Simulation summary

formula	symmetry	case	theory	remark	shortest interatomic distance d(Si–Si) at the highest stress for pairs that were neighbours before straining [Å]	largest separation of initially neighboring silicon atoms at the highest stress reached [Å]	shortest interatomic distance d(Ti–Si) at the highest stress for pairs that were neighbours before straining [Å]	length of the longest original Ti–Si bond at the stress maximum [Å]
TiSi₂	No. 63	C49-type, a < c < b, tensile loading in the [100] direction, all other stress components zero	r²SCAN	past the first instability in r2SCAN	2.39	2.68	2.62	2.97